DFT results

Calculations on ZrO2 (Pca2₁) doped with Ge at 3.12% of the cation sublattice (stress-free, one quasi-random Zr31GeO64 cell, single domain, axis 1 the long one and 3 along the polarization as counted from fluorite) with r2SCAN+rVV10 (remark: not checked against measurements) yield an e33 of -1.74 C/m², an e31 of -1.95 C/m², an e32 of -1.99 C/m², an e15 of -0.31 C/m² and an e24 of 0.83 C/m².

Calculations on polar orthorhombic Hf0.5Zr0.5O2 (space group Pca2_1) with 6.25% of the cations replaced by Ga and 6.25% by Ta (stress-free, one quasi-random Hf14Zr14Ga2Ta2O64 cell, single domain, axis 1 the long one and 3 along the polarization as counted from fluorite) with DFT-PBEsol (remark: not checked against measurements) yield an e33 of -1.57 C/m², an e31 of -2.16 C/m², an e32 of -1.73 C/m², an e15 of -0.34 C/m² and an e24 of 0.81 C/m².